Simulation summary

| formula | space group | case | functional | result |
|---|---|---|---|---|
| Ge2Sc2SeTe4 | Cm, No. 8 | - | PBEsol | lowest zone-center optical phonon frequency (negative if imaginary) 41.15 cm-1 |
| NaLiCu2S2 | Immm, No. 71 | - | PBEsol | lowest zone-center optical phonon frequency (negative if imaginary) -26.25 cm-1 |
| ZnInGe | F-43m, No. 216 | - | LDA | lowest zone-center optical phonon frequency (negative if imaginary) 95.30 cm-1 |
| Sc2InYN4 | P2/m, No. 10 | - | PET-OMat-S (machine-learned potential) | lowest zone-center optical phonon frequency (negative if imaginary) 111.1 cm-1 |
| β-Ge3N4 | P63/m | - | PBE | lowest zone-center optical phonon frequency (negative if imaginary) 105.2 cm-1 |
| zinc-blende SiGe | - | (001) biaxial strain, ε = -0.75% | PET-OMAD-S (machine-learned potential) | lowest zone-center optical phonon frequency (negative if imaginary) 405.8 cm-1 |
| ZrSiC2 | P3m1 | - | r2SCAN | lowest zone-center optical phonon frequency (negative if imaginary) -27.35 cm-1; average electronic part of the relative permittivity 12.76; isotropically averaged refractive index n(λ → ∞) 3.572 |
| Na2AuScF6 | Fm-3m, No. 225 | - | PBEsol | lowest zone-center optical phonon frequency (negative if imaginary) -131.2 cm-1 |